silicon-containing [1-10] symmetric tilt boundary Σ11(332) in bcc molybdenum, substituting for Mo, 1.07 solute atoms per nm² by DFT (r2SCAN) → min. Si-Mo interatomic distance, d_min 2.51 Å, net atomic charge of the Si solute from Bader analysis -0.64 e, change in grain boundary normal expansion with respect to the clean boundary -0.05 Å